DFT results

SrAl3Ge2 (space group R-3m, No. 166); r2SCAN meta-GGA; magnetic moment 0.0 μB per atom